{"compound": "β-MoGe2", "space_group": "I4/mmm", "method": "DFT (r2SCAN)", "E_form [eV atom⁻¹]": -0.10}